DFT results

Compound, Case, Functional, Remark, ¹⁷O NMR quadrupolar coupling parameter C_Q [MHz]
amorphous InGaZnO4 of low density (4.75 g/cm³), "O atom (bonded to 1 In and 2 Ga; 2.59 Å from the defect) at interstitial H (charge -1; as H on metal; nearest metals Ga at 1.7 Å, Zn at 1.8 Å, Ga at 3.1 Å, In at 3.4 Å and In at 3.5 Å)", LAK on r2SCAN geometries, such values missed their lab check; a learned potential made the glass; usually not the lowest form at this charge, 3.97